DFT results

| Formula | Case | Method | Remark | Standard Gibbs energy change at 25 °C [kJ/mol] |
|---|---|---|---|---|
| aqueous conversion of [ReO3(C4H5O6)(H2O)] (distorted octahedral, singlet, ligand bound by 1 alcohol O and 1 carboxyl O, protonated at alcohol O and carboxyl O ×2) to [ReO3(C4H5O6)] (trigonal bipyramidal, singlet, ligand bound by 1 alcohol O and 1 alcohol OH, protonated at carboxyl O ×2 and coordinated alcohol O) | balanced by liquid water; ligand, in any protonation state: L-tartrate | ωB97M-V/SMD//B3LYP-D4 with no outer waters | not checked against measurements | -9.1 |
| aqueous conversion of [TiO(C4H6O5)(H2O)4]²⁺ (distorted octahedral, singlet, ligand bound by 1 carboxyl O, protonated at alcohol O and carboxyl O ×2) to [Ti(C4H4O5)(H2O)4]²⁺ (octahedral, singlet, ligand bound by 1 alcohol O and 1 carboxyl O, protonated at carboxyl O) | balanced by liquid water; ligand, in any protonation state: L-malate | LC-ωPBE-D3(BJ)/SMD//B3LYP-D4 with no outer waters | not checked against measurements | -4.3 |
| the aqueous conversion of [Co(C2H4NO2)3]⁻ (octahedral, quartet, ligand bound by 3 amine N and 3 carboxyl O) to [Co(C2H4NO2)3]⁻ (square pyramidal, doublet, ligand bound by 3 amine N and 2 carboxyl O) | ligand, in any protonation state: glycinate | ωB97M-V/SMD//B3LYP-D4 with no outer waters | not checked against measurements | 66.1 |
| the aqueous conversion of [Si(C3H2O4)2(OH)2]²⁻ (octahedral, singlet, ligand bound by 4 carboxyl O) to [Si(C3H2O4)(C3H3O4)(OH)3]²⁻ (trigonal bipyramidal, singlet, ligand bound by 2 carboxyl O, protonated at carboxyl O) | balanced by liquid water; ligand, in any protonation state: malonate | PBE0-D3(BJ)/SMD//B3LYP-D4 with no outer waters | not checked against measurements | 11.1 |
| aqueous conversion of [Sr(NO3)(OH)(H2O)6] (distorted dodecahedral, singlet, ligand bound by 1 O) to [Sr(NO3)(OH)(H2O)4] (capped octahedral, singlet, ligand bound by 2 O) | balanced by liquid water; ligand, in any protonation state: nitrate | r2SCAN-D4/SMD//B3LYP-D4 with no outer waters | not checked against measurements | -4.2 |
| aqueous conversion of [VO(C6H6O7)(OH)(H2O)] (distorted octahedral, singlet, ligand bound by 1 alcohol O and 2 carboxyl O, protonated at carboxyl O ×2) to [VO(C6H6O7)(OH)(H2O)] (octahedral, singlet, ligand bound by 1 alcohol O and 2 carboxyl O, protonated at carboxyl O ×2) | ligand, in any protonation state: citrate | PBE0-D3(BJ)/SMD//B3LYP-D4 with no outer waters | not checked against measurements | 11.3 |
| the aqueous conversion of [RuO2(C3H3O4)(OH)(H2O)] (trigonal bipyramidal, triplet, ligand bound by 1 carboxyl O, protonated at carboxyl O) to [RuO2(C3H4O4)(OH)2] (trigonal bipyramidal, singlet, ligand bound by 1 carboxyl O, protonated at carboxyl O ×2) | balanced by liquid water; ligand, in any protonation state: malonate | r2SCAN-D4/SMD//B3LYP-D4 with no outer waters | not checked against measurements | 19.1 |
| aqueous conversion of [BaCl(H2O)7]⁺ (distorted dodecahedral, singlet) to [BaCl(H2O)6]⁺ (pentagonal bipyramidal, singlet) | any H2O consumed or released counted as liquid water | PBE0-D3(BJ)/SMD//B3LYP-D4 with no outer waters | not checked against measurements | 5.9 |